Calculated properties

Calculations on S-covered Au(100) at a coverage of 17.8 S atoms/nm², starting from the clean surface (lateral cell area of 1.34 nm²) with r2SCAN+rVV10 (remark: a rebuilt layer, which a real surface needn't reach) yield a number of broken back bonds in the cell of 150.

Calculations on the reaction N-Si(NCO)3* + NH3 → N-Si(NCO)2(NH2)* + HNCO (co-reactant's ligand exchange; following N-H* + Si(NCO)4 → N-Si(NCO)3* + HNCO; the grafted Si is bonded to one NH of the surface) on (0001)-oriented beta-Si3N4 with surface concentrations of 6.0 NH2/nm2 and 6.0 NH/nm2 (periodic cell with a 1.50 nm² cross section) with rev-vdW-DF2//r2SCAN+rVV10 (remark: not checked against measurements; other bonds change too) yield a reaction energy (from the separated reactants to the separated products) of 0.35 eV.

Calculations on the gas-phase protolysis Si(CH3)3(N(CH3)2) + CH3SH → Si(CH3)3(SCH3) + HN(CH3)2 with transition-state theory with Eckart tunneling on ωB97M-V//ωB97X-D3(BJ) (remark: this method missed its lab check on rates; part of the path wasn't followed, so the barrier may be higher) yield a log10 of the reaction probability per collision (100 °C, high-pressure limit) of -18.2, a log10 of the reaction probability per collision (200 °C, high-pressure limit) of -15.7, a log10 of the reaction probability per collision (300 °C, high-pressure limit) of -14.1 and a log10 of the reaction probability per collision (400 °C, high-pressure limit) of -12.9.

Calculations on the F-43m phase of BP with Ge-for-P substitution at 6.25% of the P positions (doping level 2.7×10²¹ cm⁻³) (neutral dopants in a periodic supercell, undoped r2SCAN lattice parameters, without SOC) with DFT-r2SCAN (remark: not checked against measurements) yield a number of free holes per dopant of 1.

With DFT-r2SCAN, we obtain for the Li_Al–Ga_Al complex in AlN (charge state -2) (remark: such values missed their lab check) an initial-state N 1s binding-energy shift from the perfect crystal (one atom 1.2 Å from the defect's centre) of -1.81 eV, an initial-state N 1s binding-energy shift from the perfect crystal (one atom 2.1 Å from the defect's centre) of -0.82 eV, an initial-state N 1s binding-energy shift from the perfect crystal (mean over 2 atoms 2.6 Å from the defect's centre) of -2.08 eV, an initial-state N 1s binding-energy shift from the perfect crystal (mean over 2 atoms 3.1 Å from the defect's centre) of -0.71 eV and an initial-state N 1s binding-energy shift from the perfect crystal (one atom 3.4 Å from the defect's centre) of -1.94 eV.

With rev-vdW-DF2, we obtain for an ordered monolayer of the carboxylic acid C11H5F17O2 (R-COOH → RCOO* + ½ H2, R = 1H,1H,2H,2H-perfluorodecyl) on (111) face of bare silver (1-molecule cell, 2.78 molecules/nm²) a number of gauche bonds in the tails of 0 per cell, a mean number of bonds to the surface of 3 per molecule and a mean bond length from the molecule's O to the surface's Ag of 2.38 Å.

With harmonic transition-state theory on optB88-vdW//rev-vdW-DF2, we obtain for the reaction Rh(CH2CHCHCH2)(Cp)* → Rh(Cp)* + CH2CHCHCH2* on Rh(111) precovered with 7.6 CO per nm² (1.57 nm² cell) (remark: the same calculation in rev-vdW-DF2 missed its lab check on clean surfaces' barriers; an adsorbate's ring lies on the surface, and has nearly left its metal; a lower path may have been missed; DFT didn't follow the whole path; may be too fast, as any rise to the separated fragments isn't counted) a log10 of the forward rate constant in s⁻¹ (200 °C) of 2.7, a log10 of the forward rate constant in s⁻¹ (300 °C) of 4.4 and a log10 of the forward rate constant in s⁻¹ (400 °C) of 5.7.

Calculations on polar o-HfO2 co-doped on the cation sublattice with Sc (6.25%) and Mo (3.12%) (zero stress, single Hf29Sc2MoO64 SQS cell, homogeneous polarization switching with polar and spacer layers interchanged) with HSE06 on r2SCAN+rVV10 geometries (remark: not checked against measurements; may be too low, as this method's own top may lie elsewhere; another path to the same state is lower) yield a switching barrier of 37.3 meV per formula unit.

With DFT-PBEsol, we obtain for B3 (zinc blende) Zn0.67Mg0.33O containing 8.33 at.% substitutional Li (cation-site basis) and 4.17% compensating V_O (O-site basis) (zero external stress, random alloy modelled by one Zn28Mg16Li4O46 SQS) (remark: not checked against measurements) a lattice constant a of 4.562 Å.

With LC-ωPBE, we obtain for a Si dangling bond (backed by three Si, a centre of the Pb family) near the interface of SiO2/Si(001) interface (model 4) (1.3 Å into the Si from interface 1, total charge 0, reaction: Si• + H2 → Si-H + H) (remark: one path at one site in one model; the same calculation in HSE06 missed its lab check) a reaction energy from separated reactants to separated products of 1.00 eV.

Calculations on the V_O–N_O complex in theta-Al2O3 (charge 0, spin 1/2, on the O site with 3 Al at a mean 1.83 Å and the O site with 4 Al at a mean 1.93 Å, about Cs symmetry, nucleus: O with 3 Al at 1.75 to 1.87 Å, 3.41 Å from the atom with the most spin, mean of 2 alike) with DFT-HSE06 (remark: this charge is never the stable one) yield a principal ¹⁷O hyperfine value (smallest in size) of -6.44 MHz, a principal ¹⁷O hyperfine value (middle in size) of -6.49 MHz, a principal ¹⁷O hyperfine value (largest in size) of -12.4 MHz and a core-polarization part of the isotropic ¹⁷O hyperfine coupling of 1.29 MHz.

With harmonic transition-state theory on rev-vdW-DF2, we obtain for the reaction CH4* → CH3* + H* on Al-terminated Al3Ti(110) precovered with 8.6 CH3 per nm² (1.4 nm² cell) (remark: this method missed its lab check on clean surfaces' barriers; the surface itself rearranges; the layer rearranges into a lower form than its reference; an adsorbed state may be short-lived; the layer has a lower arrangement that the search missed; counts from the reactant's rearranged layer; the top may be too high, as its layer is in a higher form than the reactant's; the layer is metastable) a log10 of the forward rate constant in s⁻¹ (200 °C) of -17.9, a log10 of the forward rate constant in s⁻¹ (300 °C) of -13.0 and a log10 of the forward rate constant in s⁻¹ (400 °C) of -9.6.

With a mean-field microkinetic model on RPBE//rev-vdW-DF2 (worse than guessing on published processes), we obtain for W growth on W(110) by thermal ALD, half-cycle A: WBr5, half-cycle B: (CH3)3CNH2 (doses: 10 Pa for 2 s then 100 Pa for 10 s, with 5 s purges) (remark: this model missed its lab check; etching; that may be false, as this functional puts deposition too far uphill; etching may be this functional's error) a net W growth per cycle (400 °C) of -1.4 atoms/nm².

With PW6B95-D3(BJ)//ωB97X-D3(BJ), we obtain for the pre-reaction complex of the gas-phase ligand exchange TaH2Br3 + AlH3 → TaH3Br2 + AlH2Br (singlet spin state) (remark: not checked against measurements) an enthalpy at 298 K relative to the separated reactants of -144.5 kJ/mol.

Calculations on gaseous Se(NEt2)(OH) (name: (diethylamido)(hydroxo)selenium) with CCSD(T)//ωB97X-D3(BJ) (remark: not checked against measurements; the ion is at best metastable) yield an adiabatic ionization energy of 7.65 eV.

With RPBE ΔSCF on r2SCAN+rVV10 geometries, we obtain for a C atom (bonded to H and 2 C, and to 3 Mo of the surface) of intact adsorbed MgCp2 on clean (110) surface of molybdenum (surface coverage 0.89 nm⁻²) (remark: not checked against measurements; partly dissociated, with a bond stretched by over 18%) a core-level C 1s binding-energy shift (relative to C bonded to H, 2 C and Mg in gaseous MgCp2, after adding the adsorbate-free surface's work function) of -0.49 eV.